{"formula": "Fe3Tl2S4", "sg": "Ibam", "xc": "r²SCAN shifted to the HSE06 gap", "refractive index at 589 nm (along a)": 3.12, "refractive index at 589 nm (along b)": 3.51, "refractive index at 589 nm (along c)": 3.00}
{"formula": "Al3Au6Eu2", "sg": "R-3c", "case": "197Au Mössbauer spectroscopy", "xc": "DFT (r2SCAN)", "quadrupole splitting (Au) [mm/s]": 2.25, "field gradient Vzz (Au) [×10²¹ V/m²]": 19.8, "field gradient's asymmetry (Au)": 0.66}
{"formula": "Ga2Rh3Fe", "sg": "P-3m1", "xc": "r²SCAN with spin–orbit coupling", "orbital moments (spins along c, Fe) [μB]": 0.055, "orbital moments (spins along a, Fe) [μB]": 0.060}
{"formula": "Ga2ZnAuCu5", "sg": "Cmc21", "xc": "DFT (r2SCAN)", "field gradient Vzz (Au) [×10²¹ V/m²]": -11.8, "field gradient's asymmetry (Au)": 0.95, "quadrupole coupling size (Au) [MHz]": 157, "highest NQR line (Au) [MHz]": 89.4}
{"formula": "Sr3B6O11F2", "sg": "P21", "case": "antisite O on the F sublattice, position 2a, x/a = 0.34, y/b = 0.44, z/c = 0.9", "xc": "r²SCAN with HSE06 band edges", "unpaired electrons (charge 0)": 1, "unpaired electrons (charge -1)": 0.00}
{"formula": "GaIn6", "sg": "C2/m", "xc": "DFT (r2SCAN)", "energy above hull [meV/atom]": 43}
{"formula": "WScN3", "sg": "P21/m", "case": "W-site vacancy", "xc": "r²SCAN with HSE06 band edges", "remark": "further charges may be stable", "classical barrier to nonradiative capture (hole capture at charge +1) [eV]": 0.30}
{"formula": "VNi3Te2Se2", "sg": "Cmm2", "xc": "r²SCAN with spin–orbit coupling", "magnetic anisotropy constant [MJ/m³]": 0.16, "magnetic anisotropy energy [meV per magnetic atom]": 0.042}
{"formula": "CaMg3SiN4", "sg": "I41/a", "case": "Ca on Mg's site, site 16f at 0.01 0.38 0.32, in the growth that favours it most", "xc": "r²SCAN with HSE06 band edges", "formation energy with Fermi level in mid gap [eV]": 0.64}
{"formula": "TaGaSr2O6", "sg": "I4/m", "case": "substitutional Ho impurity at the Sr site, optimal growth conditions for forming the defect", "xc": "r²SCAN with HSE06 band edges", "remark": "further charges may be stable", "formation energy with Fermi level in mid gap [eV]": 0.46}
{"formula": "In2RhRuLa6", "sg": "R-3", "xc": "DFT (r2SCAN)", "elastic constant (C15) [GPa]": -0.4}
{"formula": "chalcopyrite AlAgS2", "case": "neutral Al-site vacancy, under aluminum-rich conditions", "xc": "DFT (r2SCAN)", "remark": "ends as Ag on Al's site beside a vacancy of Ag", "formation energy [eV]": 5.91}
{"formula": "Ga4ZnAu3Ba2", "sg": "P-4m2", "xc": "DFT (r2SCAN)", "shear modulus [GPa]": 17.6, "Young's modulus [GPa]": 48.5, "Poisson ratio": 0.38, "universal anisotropy index": 0.91}
{"formula": "Sr2IrAgC", "sg": "P4/mmm", "case": "193Ir Mössbauer spectrum", "xc": "DFT (r2SCAN)", "quadrupole splitting (Ir) [mm/s]": -13.84, "field gradient Vzz (Ir) [×10²¹ V/m²]": -89.8, "field gradient's asymmetry (Ir)": 0.00}
{"formula": "Fe7Ge", "sg": "I4/mmm", "xc": "r²SCAN with spin–orbit coupling", "magnetic anisotropy constant [MJ/m³]": -0.82, "magnetic anisotropy energy [meV per magnetic atom]": -0.071}
{"formula": "CuKCsAs", "sg": "P21/m", "xc": "r²SCAN+rVV10 shifted to the HSE06 gap", "direct absorption at 589 nm [per μm]": 4.4}